Task: estimate the optB88-vdW//rev-vdW-DF2 result for CCHCH2CCCH2CHC* + O* -> CCHCH2CCCHCHC* + OH* on Rh (211) (remark: not checked against measurements).
Answer: reaction energy (each species adsorbed separately) -0.61 eV

Q: What does r2SCAN+rVV10//rev-vdW-DF2 give for the reaction CH3N(CH3)CHCH2* → CH3N(CH3)CCH2* + H* on Al/Ni-terminated NiAl(110) (remark: not checked against measurements)?
A: The reaction energy (each species adsorbed separately) is -0.05 eV.

Q: What does rev-vdW-DF2//r2SCAN+rVV10 give for the reaction RuO4 → RuO3* + O* on pristine W(110) (1.13 nm² cell) (remark: not checked against measurements; other bonds change too)?
A: The reaction energy (from the separated reactants to the adsorbed products) is -9.47 eV.

Task: estimate the r2SCAN+rVV10//rev-vdW-DF2 result for the reaction MoF5* + Si* → MoF4* + SiF* on Si-terminated Mo3Si(110) (remark: this method puts whole depositions too far uphill; a bond is so stretched that an adsorbate may be little more than its pieces).
Answer: reaction energy (each species adsorbed separately) -0.57 eV